Calculated properties

SiO2(101) (α-cristobalite, single SiOH: 4.9 nm⁻²), C atom (in C8H17CoN2; bonded to H, N and 2 C; one of 2 alike) of the adsorbed product of the step O-H* + Co(iPr-amd)2 → O-Co(iPr-amd)* + HiPr-amd (iPr-amd = N,N'-diisopropylacetamidinato), surface coverage 0.61 nm⁻²; r2SCAN ΔSCF on r2SCAN+rVV10 geometries (remark: not checked against measurements; the product may have lower forms); C 1s chemical shift referenced to the carbon atom bonded to 4 H in the free CH4 molecule 0.20 eV; C 1s BE shift, initial-state part (reference: C bonded to 4 H in gas-phase CH4) 1.99 eV; C 1s BE shift due to final-state effects, referenced to C with 4 bonded H neighbors in CH4 vapor -1.79 eV
F-terminated monoclinic HfO2(001) (7.6 bridging F/nm²), C atom (bonded to H and 2 C; one of 3 alike) of intact adsorbed pyridine, surface coverage 0.95 nm⁻²; HSE06 ΔSCF on r2SCAN+rVV10 geometries (remark: not checked against measurements; one of several forms of this termination; the surface is metastable, as it has a lower form); C 1s XPS binding-energy shift relative to C bonded to H and 2 C in pyridine vapour, averaged over 3 such atoms 0.39 eV
clean (10-10) surface of GaN, C atom (bonded to 3 H and In; C-In 2.24 Å; one of 2 alike) of intact adsorbed InMe3, surface coverage 1.01 nm⁻²; PBEsol ΔSCF on r2SCAN+rVV10 geometries (remark: not checked against measurements; at best metastable, as a reacted form is lower); C 1s BE shift relative to C coordinated to 3 H and one In in trimethylindium (TMI) vapor -1.22 eV
pristine (-111) facet of m-ZrO2, C atom (bonded to 3 H and N; one of 2 alike) of intact adsorbed HNMe2, surface coverage 0.75 nm⁻²; r2SCAN ΔSCF on r2SCAN+rVV10 geometries (remark: not checked against measurements); carbon 1s core-electron binding-energy shift relative to C bonded to 3 H and N in gaseous HNMe2 -0.18 eV; initial-state part of the C 1s shift (relative to C bonded to 3 H and N in gaseous HNMe2) 1.11 eV; final-state (screening) part of the C 1s shift (relative to C bonded to 3 H and N in gaseous HNMe2) -1.29 eV
adsorbate-free β-Si3N4(10-10), C atom (bonded to 3 H and Si; C-Si 1.87 Å) of intact adsorbed SiMe3(NMe2), surface coverage 0.76 nm⁻²; r2SCAN ΔSCF on r2SCAN+rVV10 geometries (remark: not checked against measurements; a bond of the surface opens); C 1s CLS (reference: C bonded to 3 H and 1 Si in gaseous TMSDMA) 1.15 eV; C 1s core-level shift in the initial-state approximation, referenced to C bonded to 3 H and Si in gaseous Me3SiNMe2 1.98 eV; C 1s binding energy shift due to final-state screening (reference: carbon attached to 3 H and one Si in an isolated SiMe3(NMe2) molecule) -0.83 eV
clean (0001) surface of ruthenium, C atom (bonded to H, 2 C and Hf; C-C 1.43 to 1.46 Å, C-Hf 2.38 Å) of intact adsorbed Hf(MeCp)2Me(OMe), surface coverage 0.63 nm⁻²; r2SCAN ΔSCF on r2SCAN+rVV10 geometries (remark: not checked against measurements; partly dissociated, with a bond stretched by over 18%; at best metastable, as a reacted form is lower); core-level C 1s binding-energy shift (relative to C bonded to H, 2 C and Hf in gaseous Hf(MeCp)2Me(OMe), a mean over 4 such atoms, after adding the adsorbate-free surface's work function) -0.85 eV; initial-state part of the C 1s shift (relative to C bonded to H, 2 C and Hf in gaseous Hf(MeCp)2Me(OMe), a mean over 4 such atoms, after adding the adsorbate-free surface's work function) 1.05 eV; final-state (screening) part of the C 1s shift (relative to C bonded to H, 2 C and Hf in gaseous Hf(MeCp)2Me(OMe), a mean over 4 such atoms, after adding the adsorbate-free surface's work function) -1.90 eV
adsorbate-free β-Ga2O3(010), C atom (bonded to H and 2 C; one of 3 alike) of intact adsorbed pyridine, surface coverage 0.73 nm⁻²; HSE06 ΔSCF on r2SCAN+rVV10 geometries (remark: not checked against measurements; the surface is metastable, as it has a lower form); C 1s XPS binding-energy shift relative to C bonded to H and 2 C in pyridine vapour, averaged over 3 such atoms 0.78 eV
Si(100)-(2×1):F with F–Si–Si–F dimers, C atom (in C4F5; bonded to 2 C, and to Si of the surface) of reacted hexafluorobutadiene (split into C4F5 (on Si) and F (on Si)), surface coverage 0.85 nm⁻²; r2SCAN ΔSCF on r2SCAN+rVV10 geometries (remark: not checked against measurements; other products may be lower); C 1s ΔBE relative to C bonded to 2 C and F in the isolated gas-phase C4F6 molecule -3.39 eV; initial-state part of the C 1s shift (relative to C bonded to 2 C and F in gaseous C4F6) -1.24 eV; final-state (screening) part of the C 1s shift (relative to C bonded to 2 C and F in gaseous C4F6) -2.15 eV
bare amorphous Al2O3, C atom (bonded to 2 H, C and S) of intact adsorbed EtSH, coverage 0.90 per nm²; HSE06 ΔSCF on r2SCAN+rVV10 geometries (remark: not checked against measurements; one small patch, and a learned potential made the glass; at best metastable, as a reacted form is lower); C 1s chemical shift relative to C bonded to 2 H, C and S in gas-phase ethyl mercaptan 0.37 eV